Calculations on Hf₀.₅Zr₀.₅O₂ (Pca2₁) doped with Ge at 3.12% of the cation sublattice (stress-free, one quasi-random Zr16Hf15GeO64 cell, uniform polarization reversal with oxygen crossing the cation planes, through Pbcm) with GGA-PBEsol (remark: not checked against measurements) yield a barrier height for polarization switching of 152.5 meV per formula unit, an energy of the polarization-reversed state with respect to the starting state, for a fixed dopant arrangement of 0.1 meV per formula unit and a spontaneous polarisation along c, taken as half the switched charge of 71.0 μC/cm².